Computed values

We ran MS2 on V<sub>Si</sub><sup>0</sup> (site 1 of 2) in Sn<sub>2</sub>Si<sub>3</sub>C<sub>2</sub>Ge<sub>3</sub> (No. 5) (vs. pure elements, 30 atoms/cell) (remark: doubtful: it includes the strain energy of another functional's geometry) and found that its formation energy is 1.57 eV.
When a neutral V-on-Hf antisite in Hf2V3Rh (R-3m) (24-atom cell, from the pure elements) is calculated with MS0 (remark: doubtful: it includes the strain energy of another functional's geometry), the formation energy is 1.15 eV.
When Nb<sub>Mo</sub><sup>0</sup> (next to 3 S and 3 Se) in Nb<sub>2</sub>Mo<sub>3</sub>S<sub>7</sub>Se<sub>3</sub> (No. 8) (vs. pure elements, 45 atoms/cell) is calculated with HSE06+D3(BJ) (remark: doubtful: it includes the strain energy of another functional's geometry), the formation energy is -0.71 eV.
We ran PBEsol on V<sub>Si</sub><sup>0</sup> in Ba<sub>2</sub>Ir<sub>2</sub>SnSi (No. 99) (vs. pure elements, 24 atoms/cell) and found that its formation energy is 3.73 eV.
When a neutral Ba vacancy in BaCu (R-3m) (28-atom cell, Ba-rich) is calculated with HSE06 (remark: doubtful: it includes the strain energy of another functional's geometry), the formation energy is 1.73 eV.
We ran PET-OMat-S (machine-learned potential) on V<sub>Ca</sub><sup>0</sup> in CaYAgCu (No. 216) (vs. pure elements, 32 atoms/cell) and found that its formation energy is 2.00 eV.
When V<sub>Mg</sub><sup>0</sup> (8-fold site) in ordered Mg<sub>0.75</sub>Zn<sub>0.25</sub>La (No. 123) (vs. pure elements, 32 atoms/cell) is calculated with PBEsol, the formation energy is 1.30 eV.
When Va<sub>Ru</sub><sup>0</sup> in V<sub>3</sub>RuRh<sub>4</sub> (No. 38) (vs. pure elements, 32 atoms/cell) is calculated with HSE06 (remark: doubtful: it includes the strain energy of another functional's geometry), the formation energy is -0.27 eV.
We ran PBEsol on O<sub>i</sub><sup>0</sup> in Ta<sub>2</sub>Pd<sub>9</sub>Te (No. 123) (vs. pure elements, 24 atoms/cell) and found that its formation energy is -0.72 eV.
When Pd<sub>Ti</sub><sup>0</sup> in Ti<sub>2</sub>MoPd (No. 225) (vs. pure elements, 32 atoms/cell) is calculated with mBEEF (remark: doubtful: it includes the strain energy of another functional's geometry), the formation energy is 1.32 eV.
We ran WC on a neutral Au vacancy in FeRh4AuGa2 (P4/mmm) (32-atom cell, from the pure elements) (remark: doubtful: it includes the strain energy of another functional's geometry) and found that its formation energy is 1.39 eV.
When Zn<sub>Cd</sub><sup>0</sup> (site 3 of 5) in Cd<sub>5</sub>Zn<sub>2</sub>S<sub>6</sub>Se (No. 160) (vs. pure elements, 42 atoms/cell) is calculated with r2SCAN, the formation energy is -0.30 eV.
When a neutral Al-on-Sb antisite (site 3 of 4) in In2AlAsSb2 (P3m1) (36-atom cell, from the pure elements) is calculated with PBEsol+D3 (remark: doubtful: it includes the strain energy of another functional's geometry), the formation energy is 2.22 eV.
We ran PET-OMat-S (machine-learned potential) on Ti<sub>Al</sub><sup>0</sup> in D019 TiAl<sub>3</sub> (Ti-rich limit, 48-atom supercell) and found that its formation energy is -0.67 eV.
We ran PBEsol on V<sub>Sb</sub><sup>0</sup> (next to 4 Ga) in InGa<sub>5</sub>As<sub>3</sub>Sb<sub>3</sub> (No. 6) (vs. pure elements, 24 atoms/cell) (remark: doubtful) and found that its formation energy is 2.34 eV.
We ran HSE06 on a neutral Sb vacancy (next to 5 Ga and 2 Sb) in InGa3AsSb3 (Cm) (32-atom cell, from the pure elements) (remark: doubtful: it includes the strain energy of another functional's geometry) and found that its formation energy is 0.48 eV.
When V<sub>H</sub><sup>0</sup> in LiCa<sub>2</sub>TcH<sub>6</sub> (No. 225) (vs. pure elements, 40 atoms/cell) is calculated with HSE06, the formation energy is 1.78 eV.
When V<sub>U</sub><sup>0</sup> in U<sub>2</sub>Ir<sub>2</sub>Sn (No. 127) (vs. pure elements, 30 atoms/cell) is calculated with MACE-MPA-0 (machine-learned potential), the formation energy is 2.39 eV.
We ran HSE06 on a neutral Ta-on-W antisite (next to 1 S and 5 Se) in TaW3S3Se5 (Cm) (24-atom cell, from the pure elements) (remark: doubtful: it includes the strain energy of another functional's geometry) and found that its formation energy is -0.72 eV.
When a neutral Ge-on-Pd antisite (next to 4 Ge, 4 Ni, 4 Pd and 1 Si) in Pd2Ni2GeSi (P4mm) (24-atom cell, from the pure elements) is calculated with PBEsol, the formation energy is 2.71 eV.
When a neutral O interstitial in SnSi7C2Ge6 (Imm2) (32-atom cell, from the pure elements) is calculated with PBEsol, the formation energy is -3.22 eV.
When Si<sub>Ga</sub><sup>0</sup> in PtGaSi (No. 129) (vs. pure elements, 24 atoms/cell) is calculated with HSE06 (remark: doubtful: it includes the strain energy of another functional's geometry), the formation energy is 0.24 eV.
We ran MACE-MPA-0+D3(BJ) (machine-learned potential) on Cu<sub>i</sub><sup>0</sup> in ordered InP<sub>0.875</sub>Sb<sub>0.125</sub> (No. 160) (vs. pure elements, 48 atoms/cell) and found that its formation energy is 1.06 eV.
When a neutral Se vacancy (next to 3 In) in a sheet of InSe2 (24-atom cell, In-rich) is calculated with r2SCAN, the formation energy is 1.27 eV.
When V<sub>O</sub><sup>0</sup> (site 3 of 4) in MgZrGe<sub>2</sub>O<sub>7</sub> (No. 5) (vs. pure elements, 33 atoms/cell) is calculated with PBEsol, the formation energy is 2.94 eV.
When V<sub>Sb</sub><sup>0</sup> (next to 2 Al and 2 Ga) in Ga<sub>4</sub>Al<sub>3</sub>Sb<sub>7</sub> (No. 146) (vs. pure elements, 28 atoms/cell) is calculated with HSE06 (remark: doubtful: it includes the strain energy of another functional's geometry), the formation energy is 3.81 eV.
When a neutral Mg-on-In antisite (6-fold site) in MgCdIn4O8 (R3m) (28-atom cell, from the pure elements) is calculated with HSE06 (remark: doubtful: it includes the strain energy of another functional's geometry), the formation energy is 0.00 eV.
We ran PET-OMAD-S (machine-learned potential) on Pt<sub>Rh</sub><sup>0</sup> in Mg<sub>3</sub>RhPt<sub>2</sub>In<sub>3</sub> (No. 157) (vs. pure elements, 54 atoms/cell) and found that its formation energy is -0.24 eV.
We ran HSE06 on a neutral Br vacancy in FrMnBr3 (P63/mmc) (30-atom cell, from the pure elements) (remark: not the ground state; doubtful: it includes the strain energy of another functional's geometry) and found that its formation energy is 3.90 eV.
When Si<sub>Ge</sub><sup>0</sup> in GeSi<sub>8</sub>C (No. 8) (vs. pure elements, 60 atoms/cell) is calculated with LDA (remark: doubtful: it includes the strain energy of another functional's geometry), the formation energy is -0.03 eV.
We ran PBEsol on Mg<sub>Ca</sub><sup>0</sup> (4-fold site) in Ca<sub>4</sub>MgAg (No. 123) (vs. pure elements, 24 atoms/cell) and found that its formation energy is 0.13 eV.
When the neutral C interstitial (C_i) in filled skutterudite NdFe4P12 (34-atom cell, chemical potentials of the pure elements) is calculated with optPBE-vdW (remark: doubtful: it includes the strain energy of another functional's geometry), the formation energy is 2.90 eV.